HSE06+D3 run on CdI2-type manganese iodide finished: magnetic moment per atom = 0.00 μB/atom
r²SCAN run on CoGdC2 [Amm2] finished: shear modulus = 98 GPa, modulus of elasticity = 248 GPa
r²SCAN+rVV10 run on WSe4 [C2/c] finished: crystal density = 7.48 g cm⁻³, energy above the lowest-energy combination of other phases = 151 meV/atom, atomisation energy per atom = 4.06 eV per atom, density of states at the Fermi level = 0.53 per eV per atom
r²SCAN run on K2CdAu2C6N6 [C2/m] finished: theoretical direct gap Eg^dir = 3.62 eV
r²SCAN run on AgTl3O2F4 [Pmc2_1] finished: enthalpy of formation = -1.39 eV per atom
r²SCAN+U run on Li4FeO5 [P-1] finished: maximum atomic magnetic moment μ_max = 2.51 μB, magnetization = 0.00 T, energy gain of the FM state over the most stable alternative spin configuration = -28 meV per magnetic atom
r²SCAN run on ordered In0.5Ga0.5IrS3 [Fdd2] finished: bulk modulus B0 = 98 GPa
HSE run on MoCaCs2F6 [Fm-3m] finished: theoretical bandgap energy = 2.16 eV
r²SCAN run on Cu2KClF5 [Cc] finished: magnetic moment per atom = 0.00 μB/atom
r²SCAN run on MnTiBN [Cmcm] finished: shear modulus = 202 GPa, modulus of elasticity = 480 GPa
GGA-PBE run on FeK4CsO4 [I-4] finished: maximum atomic magnetic moment μ_max = 3.36 μB, magnetization = 0.00 T, unsigned degree of spin polarisation at EF = 0.0 %, energy gain of the FM state over the most stable alternative spin configuration = -17 meV per magnetic atom
r²SCAN+U run on VZrF6 [Fm-3m] finished: crystal density = 3.13 g cm⁻³, energy above the lowest-energy combination of other phases = 2 meV/atom